Calculated properties

Crystal; Symmetry; Method; Result
In6Ga2BAl3Sb12; P1, triclinic; GGA-PBEsol; "ρ_calc 5.376 g/cm³; average nearest-neighbor distance 2.621 Å; a-axis lattice constant 8.845 Å; b lattice parameter 9.897 Å; c 9.907 Å; mean interatomic distance between gallium and its 4 nearest neighbouring atoms 2.699 Å"
InGaSe2; P2/m; GGA-PBE; "ρ_calc 5.931 g/cm³; average nearest-neighbor distance 2.850 Å; a-axis lattice constant 7.033 Å; b lattice parameter 4.077 Å; c 10.03 Å; β (conventional cell) 90.12 deg"